With r2SCAN with HSE06 band edges, we obtain for S on Zn's site in Zn4P6N12S (I-43m) (in equilibrium with the phases into which the crystal would decompose) a formation energy with Fermi level in mid gap of 4.62 eV.